DFT results

Within RPBE, W diffusion along the (11-23)[1-100] symmetric tilt grain boundary in hcp Ru (remark: the same calculation in r2SCAN missed its lab check) is found to have a segregation energy from the Ru lattice interior, most stable bulk site as reference (negative = stable segregation) of -0.27 eV.